DFT results

Within r2SCAN+rVV10, a film of HoAs(100) (Fm$\bar{3}$m) on BaO(100) (Fm$\bar{3}$m), coincidence cell 2 (remark: this method failed a lab check: work of separation) is found to have a W$_{sep}$ of 0.663 J/m².

a film of Sb(0001) (R$\bar{3}$m) on W(111) (Im$\bar{3}$m), coincidence cell 2 was studied in r2SCAN+rVV10, where its W$_{sep}$ equals 2.92 J/m², its minimum distance across the interface d$_{min}$ equals 2.78 angstrom and its work function difference (Sb minus W) equals 0.302 eV.

Within r2SCAN+rVV10, a film of TiN(100) (Fm$\bar{3}$m) on SrAgP(10$\bar{1}$0) (P6$_{3}$/mmc) (remark: this method failed a lab check: work of separation) is found to have a W$_{sep}$ of 0.690 J/m².

Within r2SCAN+rVV10, a film of La(0001) (P6$_{3}$/mmc) on Mn$_{2}$Au(103) (I4/mmm) is found to have a W$_{sep}$ of 2.49 J/m², a minimum distance across the interface d$_{min}$ of 2.95 angstrom and a work function difference (La minus Mn$_{2}$Au) of -1.09 eV.

MoS$_{2}$(0001) (P6$_{3}$/mmc) covered by IrGe$_{4}$(0001) (P3$_{1}$21) was studied in r2SCAN+rVV10 with HSE06 band edges (remark: this method failed a lab check: a barrier's change between two metals on one substrate), where its E$_{c}$ − E$_{F}$ at the interface equals 0.423 eV and its E$_{F}$ − E$_{v}$ at the interface equals 1.02 eV.

Within r2SCAN+rVV10 with HSE06 band edges, ZnSnF$_{6}$(01$\bar{1}$2) (R$\bar{3}$) on top of Ge$_{2}$ON$_{2}$(100) (Cmc2$_{1}$), coincidence cell 2 is found to have a valence-band offset (ZnSnF$_{6}$ minus Ge$_{2}$ON$_{2}$) of -1.96 eV and a conduction-band offset (ZnSnF$_{6}$ minus Ge$_{2}$ON$_{2}$) of -0.0900 eV.

Within r2SCAN+rVV10, a film of Ag(111) (Fm$\bar{3}$m) on K$_{3}$P(0001) (P6$_{3}$/mmc) (remark: this method failed a lab check: work of separation) is found to have a W$_{sep}$ of 0.803 J/m².

a film of MgAl$_{2}$O$_{4}$(110) (Fd$\bar{3}$m) on InGaSb$_{2}$(100) (P$\bar{4}$m2) [zincblende (110)] was studied in r2SCAN+rVV10, where its W$_{sep}$ equals 0.559 J/m², its minimum distance across the interface d$_{min}$ equals 2.14 angstrom and its interface dipole equals 0.111 eV.

P63/mmc Mg(0001) on Fm-3m Na2S(111) was studied in r2SCAN+rVV10 (remark: this method failed a lab check: work of separation), where its W$_{sep}$ equals 0.309 J/m².

a film of CsPbF$_{3}$(110) (Pm$\bar{3}$m) on CdS(11$\bar{2}$0) (P6$_{3}$mc) was studied in r2SCAN+rVV10, where its W$_{sep}$ equals 0.469 J/m², its minimum distance across the interface d$_{min}$ equals 2.24 angstrom and its interface dipole equals -1.49 eV.

a film of TaSi$_{2}$(0001) (P6$_{4}$22) on RbH(100) (Fm$\bar{3}$m) was studied in r2SCAN+rVV10 (remark: this method failed a lab check: work of separation), where its W$_{sep}$ equals 0.973 J/m².

Within r2SCAN+rVV10, a bilayer with GeI$_{2}$ on top of ZrS$_{3}$ is found to have a binding energy per unit area of 12.9 meV/Å², a vdW gap width of 3.54 angstrom and an interface dipole of -0.0159 eV.